Simulation summary

When the SiCl₂ adsorbate on Ru(0001) is calculated with rev-vdW-DF2, the nearest-neighbour Cl_ads–Ru_surf distance is 2.50 angstrom, the nearest-neighbour Si_ads–Ru_surf distance is 2.35 angstrom and the length of the longest Cl-Si bond within the adsorbed species is 2.24 angstrom.
We ran rev-vdW-DF2 on AlMe2Cl adsorbed on bare RuO2(110) (coverage 0.85 per nm², intact) (remark: partly dissociated, with a bond stretched by over 18%; at best metastable, as a reacted form is lower in r2SCAN+rVV10) and found that its shortest interfacial Cl-Ru bond, adsorbate Cl to substrate Ru is 2.37 angstrom.